Calculated properties

## TiMnSc₂O₆ (R3, rhombohedral)
r2SCAN results
net magnetization: 0.50 μ_B/atom

## Cr₂MoC (Cmcm, orthorhombic), -1.5% [100] uniaxial strain
r2SCAN results
density of states N(E) averaged over approximately E_F ± 0.2 eV: 0.707 states/eV per atom
ΔE vs. the undeformed cell: 2.887 meV atom⁻¹
uniaxial tensile stress (negative in compression): -5.599 GPa

## MoCa₂O₅ (C2, monoclinic), -1.5% (001) biaxial strain
LAK results
computed direct band gap: 3.550 eV

## Sn₂CdPbS₄ (P2/m, monoclinic)
PET-OMAD-S (machine-learned potential) results
V/N: 23.2 Å³/atom

## NiMn₂Si (I4/mmm, tetragonal)
WC results
net magnetization: 0.77 μ_B/atom

## SrPdIrAl5 (Imm2)
HSE06 results
V/N: 19.0 Å³/atom

## Rh₅Cr (P4/mmm, tetragonal), +1.2% [100] uniaxial strain
r2SCAN results
density of states N(E) averaged over approximately E_F ± 0.2 eV: 1.101 states/eV per atom
ΔE vs. the undeformed cell: 2.369 meV atom⁻¹
uniaxial tensile stress (negative in compression): 4.969 GPa

## Ga₂Au₂Pd₃ (C2/m, monoclinic)
PET-OMat-S (machine-learned potential) results
ΔH_f: -0.40 eV atom⁻¹

## BiZnNaSb (I4/mmm, tetragonal)
r2SCAN+SOC results
computed energy gap: 0.00 eV

## LaSb₂O₄Cl (P4/mmm, tetragonal)
r2SCAN results
bulk modulus B_0: 77 GPa

## Ca3MgC4N8 (R-3m)
r2SCAN results
average electron effective mass: 0.59 mₑ

## Sn₂VTiS₈ (P-3m1, trigonal)
HSE06+D3(BJ) results
remark: doubtful: it includes the strain energy of another functional's geometry
ΔH_f: -0.90 eV atom⁻¹